Simulation summary

intergranular diffusion of H along the Σ5 (001) twist grain boundary of fcc Ir
functional: RPBE
remark: the same calculation in r2SCAN missed its lab check
energy penalty for substitutional occupancy by H relative to its most stable state there: 0.72 eV
excess energy of H on an interstitial site over the most favorable H configuration there: 0.00 eV